Calculated properties

Compound; System; Method; Remark; Fermi level, counted upwards from the conduction band minimum, at which the ion takes two electrons and parts into a neutral O vacancy and a distant ion (charge +1) [eV]
Cl on O's site in amorphous InGaZnO4; at an O site originally bonded to Ga at 1.90 Å, Zn at 2.13 Å, In at 2.18 Å, In at 2.25 Å; HSE06 (relaxed in HSE06); "a learned potential made the glass; not checked against measurements; one site in one model; includes a lasting rearrangement of the glass"; 0.64